{"compound": "Ca₄NiO₅", "space_group": "#12", "method": "r²SCAN+U", "formation energy [eV/atom]": -2.82}
{"compound": "Mg₃CoNiAl", "space_group": "#216", "method": "DFT-r2SCAN", "formation energy [eV/atom]": -0.20}
{"compound": "BaMn₄N₃", "space_group": "#123", "method": "DFT-r2SCAN", "formation energy [eV/atom]": -0.38}
{"compound": "Li₂FeP₄O₁₂", "space_group": "#62", "method": "DFT-HSE06", "formation energy [eV/atom]": -2.29}
{"compound": "SrMnBi₂", "space_group": "#139", "method": "DFT-r2SCAN", "formation energy [eV/atom]": -0.59}
{"compound": "GeSi2P4", "space_group": "C2/m", "method": "r²SCAN+rVV10", "formation energy [eV/atom]": -0.08}
{"compound": "Mg₃(BO₃)(OH)₃", "space_group": "#187", "method": "r²SCAN+rVV10", "formation energy [eV/atom]": -2.17}
{"compound": "D88 V₅Si₃", "method": "DFT-PBEsol", "formation energy [eV/atom]": -0.58, "experiment": "V5Si3 (I4/mcm): formation enthalpy -110.5 kcal/mol (298 K)"}
{"compound": "Mn2Co3Ir", "space_group": "P3m1", "method": "DFT-r2SCAN", "formation energy [eV/atom]": -0.08}
{"compound": "Sc₂Ir₅AlB₂", "space_group": "#65", "method": "DFT-r2SCAN", "formation energy [eV/atom]": -0.75}
{"compound": "TiTeF8", "space_group": "Pbca", "method": "r²SCAN+rVV10", "formation energy [eV/atom]": -2.96}
{"compound": "Si₃O₄", "space_group": "#129", "method": "DFT-r2SCAN", "formation energy [eV/atom]": -2.47}
{"compound": "Cu2AsF", "space_group": "P-1", "method": "r²SCAN+rVV10", "formation energy [eV/atom]": -0.72}
{"compound": "SiO₂", "space_group": "#166", "system": "non-spin-polarized", "method": "r²SCAN+rVV10", "formation energy [eV/atom]": -3.01, "experiment": "SiO2 (α-quartz, P3121): formation enthalpy -217.5 kcal/mol (rotating-bomb calorimetry)"}
{"compound": "BaSrCu2S3", "space_group": "R3m", "method": "DFT-r2SCAN", "formation energy [eV/atom]": -1.42}
{"compound": "Sr₂Fe₂As₃P", "space_group": "#6", "method": "DFT-r2SCAN", "formation energy [eV/atom]": -0.78}
{"compound": "NiPt2CuGe4", "space_group": "P2/m", "method": "r²SCAN+rVV10", "formation energy [eV/atom]": -0.29}
{"compound": "Ge", "space_group": "#96", "method": "DFT-r2SCAN", "formation energy [eV/atom]": 0.18}
{"compound": "BaSrY₂S₅", "space_group": "#12", "method": "DFT-r2SCAN", "formation energy [eV/atom]": -2.45}
{"compound": "Au5SbS4", "space_group": "P-1", "method": "r²SCAN+rVV10", "formation energy [eV/atom]": -0.07}
{"compound": "In₂WN₂", "space_group": "#25", "method": "DFT-r2SCAN", "formation energy [eV/atom]": -0.25}
{"compound": "Ti₂Fe₂GaC₃", "space_group": "#194", "method": "DFT-PBEsol", "formation energy [eV/atom]": -0.54}
{"compound": "La₂NbO₄", "space_group": "#40", "method": "r²SCAN+rVV10", "formation energy [eV/atom]": -3.27}
{"compound": "Lu₂RuO₅", "space_group": "#194", "method": "DFT-r2SCAN", "formation energy [eV/atom]": -2.69}
{"compound": "CuCoB₂O₅", "space_group": "#14", "method": "r²SCAN+U", "formation energy [eV/atom]": -1.93}
{"compound": "TiTaReAu", "space_group": "#129", "method": "DFT-PBEsol", "formation energy [eV/atom]": -0.30}
{"compound": "Co₂ClF₃", "space_group": "#10", "method": "r²SCAN+U+rVV10", "formation energy [eV/atom]": -1.98}
{"compound": "Cs4CuGaTe4", "space_group": "Pban", "method": "r²SCAN+rVV10", "formation energy [eV/atom]": -0.97}
{"compound": "Mn₄Al₃Si₅", "space_group": "#5", "method": "DFT-r2SCAN", "formation energy [eV/atom]": -0.21}
{"compound": "Cu₃WSe₅", "space_group": "#143", "method": "r²SCAN+rVV10", "formation energy [eV/atom]": -0.32}
{"compound": "MnCoAl", "space_group": "P4mm", "method": "DFT-r2SCAN", "formation energy [eV/atom]": -0.35}
{"compound": "Ba₂CuTaTe₅", "space_group": "#2", "method": "DFT-r2SCAN", "formation energy [eV/atom]": -1.06}